First-principles data

| Compound | Symmetry | Case | Functional | Remark | A_iso(⁶⁹Ga) [MHz] | ⁶⁹Ga anisotropic hyperfine parameter b (A∥ = a + 2b) [MHz] |
|---|---|---|---|---|---|---|
| alpha-gallium nitride | - | (P_N–N_i) defect complex, charge 0, spin 1/2, about Cs symmetry, nucleus: Ga with 4 N at 1.91 to 1.96 Å, 4.7 Å from the atom with the most spin, mean of 2 alike | hybrid DFT (HSE06) | the isotropic part lacks core polarization | 24.0 | 2.16 |
| beta-Ga2O3 | C2/m | Li on Ga's site next to a vacancy of O, charge +1, spin 1/2, on the Ga site with 4 O at a mean 1.84 Å and the O site with 3 Ga at a mean 1.91 Å, about C1 symmetry, nucleus: Ga with 4 O at 1.83 to 1.86 Å, 3.32 Å from the atom with the most spin | PBEsol on HSE06 geometries | the isotropic part lacks core polarization | -21.5 | 0.70 |
| zinc blende gallium arsenide | F-43m, #216 | (Sn_Ga–V_As) defect complex, charge +1, spin 1/2, about Cs symmetry, nucleus: Ga with 3 As at 2.48 to 2.50 Å, with the most spin | hybrid DFT (HSE06) | this charge is never the stable one; the isotropic part lacks core polarization | 2019 | 66.1 |